Calculated properties

harmonic transition-state theory on rev-vdW-DF2 gives Al(CH2CHCH2)(C2H5)2(a) → Al(C2H5)2(a) + CH2CHCH2(a), IrAl(110), Al/Ir termination (remark: this method missed its lab check on barriers) a log10(k_f/s⁻¹) at 200 °C of 9.1, a log10(k_f/s⁻¹) at 300 °C of 9.8, a log10(k_f/s⁻¹) at 400 °C of 10.3, a common logarithm of the rate constant of the back reaction in s⁻¹ per site, at 300 °C and unit coverages of 5.2 and a log10 of the reaction probability per gas-surface collision at 300 °C of 0.0.